Computed values

Ir5V3 (Amm2) was studied in DFT (r2SCAN), where its enthalpy of formation equals -0.54 eV/atom.